First-principles data

compound; space group; system; theory; remark; result
Ca3AuIn3Ge2; P31m; neutral H interstitial, 27-atom cell; r2SCAN; -; D(E) averaged from about 0.4 eV below to about 0.4 eV above EF 0.212 states/eV per atom
Al2Zn2Ca; P4/nmm; -; PET-OMat-S (machine-learned potential); -; ΔHf -0.26 eV atom⁻¹
AuURbTe3; Cmcm; -; LDA; -; "D(E) averaged from about 0.4 eV below to about 0.4 eV above EF 1.193 states/eV per atom; spin polarisation in the vicinity of the Fermi level 98.68 %; maximum site-projected spin moment 2.024 Bohr magnetons"
MoHfSb4; Cm; V_Sb^× (next to 1 Hf, 2 Mo and 3 Sb), periodic cell with 48 atoms; r2SCAN+D3(BJ); -; calculated energy gap between occupied and unoccupied states 0.000 eV
Rh2CoZrTi2; I4mm; -; MACE-MPA-0 (machine-learned potential); -; ΔHf -0.63 eV atom⁻¹
NbTeI3; P2/c; -; r2SCAN+D3(BJ); -; V/N 35.8 Å3/atom
SnCo3Ta2(10-10); P63/mmc; 12.9 Å thick layer; PET-OMat-S (machine-learned potential); -; specific surface energy 2.48 J/m^2
TiFe2Al5; I4/mmm; (100) surface, 5.9 Å film; HSE06; -; electron work function 4.35 eV
KAgReBrCl5; P1; -; r2SCAN; -; "D_calc 3.735 g/cc; mean distance to the closest neighbouring atom 2.505 angstrom; lattice constant a 6.583 angstrom; cell length b 6.750 angstrom; unit cell dimension c 6.755 angstrom; mean nearest-neighbor distance dNN(Cl) 2.368 angstrom"
Ga5PAs3Sb; R3m; -; r2SCAN; -; "lattice constant a 4.044 angstrom; unit cell dimension c 49.59 angstrom; D_calc 5.152 g/cc; mean distance to the closest neighbouring atom 2.443 angstrom; closest atom–atom distance 2.367 angstrom"
CsK2Cl3; Immm; (010) surface, 6.6 Å film; HSE06; -; specific surface energy 0.09 J/m^2
La8GeSe7; I4/mmm; S_Se (site 2 of 2), substituted fraction x = 1/14; PBEsol; -; ΔE_sub -0.36 eV
AuNb4(001); C2/m; 21.7 Å thick layer; r2SCAN+rVV10; -; specific surface energy 2.52 J/m^2
Zr3Se2; I4/mmm; (100) surface, 5.5 Å film; r2SCAN; -; specific surface energy 1.58 J/m^2
Y5SiSe5; C2/m; (010) surface, 8.5 Å film; HISS; doubtful: it includes the strain energy of another functional's geometry; specific surface energy 0.59 J/m^2
Al3Ga3InAs7; R3m; Al_As^× (site 3 of 7), 42-atom host supercell, chemical potentials taken from the elemental phases; LDA; doubtful: it includes the strain energy of another functional's geometry; energy of formation 2.48 eV